First-principles data

1T-SnSe2 (P-3m1), +2.25% uniaxial strain along [11-20]; PBE+D3(BJ); unit cell dimension a 3.850 Å; unit-cell parameter c 5.941 Å; ρ 5.944 g cm⁻³; average nearest-neighbor distance 2.722 Å; minimum first-shell distance around Sn 2.722 Å; distance from tin to the furthest atom in its first coordination sphere 2.751 Å [lab value: unstrained SnSe2 (CdI2 type (C6), P-3m1): a = 3.799 Å; unstrained SnSe2 (trigonal, P-3m1): density = 6.01 g/cm³]